Calculated properties

Formula & Space group & Theory & net magnetization [μ_B/atom] \\
\hline
RaIn2Po4 & Fddd & r2SCAN & 0.00 \\